{"formula": "Nb₂TiMoC₄", "sg": "I4̄m2", "case": "silver at the molybdenum position, 1 in 4", "xc": "r2SCAN meta-GGA", "energy of substitution [eV]": 4.79}
{"formula": "TaRu₅Al₄", "sg": "P1̄", "case": "neutral aluminum vacancy defect (site 1 of 2), 30-atom cell, from the pure elements", "xc": "HSE06 hybrid DFT", "remark": "doubtful: it includes the strain energy of another functional's geometry", "energy of formation [eV]": 5.83}
{"formula": "U₂Ir₂Sn", "sg": "P4/mbm", "xc": "mBEEF", "DOS within ~0.4 eV of EF [states/eV per atom]": 1.932, "near-EF spin polarization [%]": 62.88, "highest spin magnetic moment among all atomic sites [μB]": 1.496}
{"formula": "AgAlO2", "sg": "I-42d", "case": "(110) surface, 5.2 Å film", "xc": "TASK", "E_vac − E_VBM [eV]": 5.51}
{"formula": "MgCd₂ZnS₄(112̄0) surface", "sg": "R3m", "case": "8.0 Å film", "xc": "HISS", "computed minimum direct energy gap [eV]": 3.626}
{"formula": "ZrNiSi(112̄0) surface", "sg": "P6₃mc", "case": "4.0 Å film", "xc": "DFT (PBEsol)", "WF [eV]": 4.15}
{"formula": "YCo2P2", "sg": "P-3m1", "case": "neutral Co vacancy, 30-atom cell", "xc": "PBEsol+DMFT", "max. long-lived d moment (PM state) [μB]": 0.154, "highest instantaneous on-site magnetic moment of the d electrons [μB]": 1.418}
{"formula": "YRhPdIn(110) surface", "sg": "F4̄3m", "case": "4.7 Å film", "xc": "DFT (PBEsol)", "specific surface energy [J m-2]": 1.08}
{"formula": "Sc₂Ir₆B", "sg": "Fm3̄m", "case": "titanium at the scandium position, 1 in 8", "xc": "PET-OMAD-S (machine-learned potential)", "energy of substitution [eV]": 0.05}
{"formula": "Pd₄Pt₄Zn₃", "sg": "Cm", "xc": "r2SCAN meta-GGA", "Pd–neighbour distance averaged over the 12 closest atoms [Å]": 2.752, "Pt–neighbour distance averaged over the 12 closest atoms [Å]": 2.751}
{"formula": "cubic ReO₃", "xc": "DFT (PBEsol)", "DOS within ~0.4 eV of EF [states/eV per atom]": 0.233}
{"formula": "WCoGe₂Si₂", "sg": "P4/mmm", "case": "neutral germanium vacancy defect, 24-atom cell", "xc": "r2SCAN meta-GGA", "average outward movement of the atoms coordinating the defect site [Å]": -0.045, "maximum displacement of a host atom from its unrelaxed position [Å]": 0.541}
{"formula": "cubic LaMn₇O₁₂", "case": "cobalt at the manganese position (4-fold site), 1 in 14", "xc": "DFT (PBEsol)", "energy of substitution [eV]": 1.52}
{"formula": "Cs₂AuH₅", "sg": "I4mm", "case": "rubidium at the cesium position, 1 in 8", "xc": "r²SCANh", "remark": "doubtful", "computed largest gap near EF [eV]": 2.206}
{"formula": "Co₄Ni₈Cu", "sg": "C2/m", "xc": "r2SCAN meta-GGA", "atomic volume [Å³/atom]": 10.7}
{"formula": "CsCaSbBr₆(112̄0) surface", "sg": "P312", "case": "11.0 Å film", "xc": "HISS", "computed energy band gap [eV]": 3.86}